{"formula": "Nb4Ni3PtSi8", "sg": "I-42m", "xc": "PBEsol", "volume per atom [Å³ per atom]": 13.9}
{"formula": "ordered Hf0.5Ti0.5In0.5Al0.5", "sg": "I4/mmm", "xc": "PBEsol", "bulk modulus [GPa]": 113}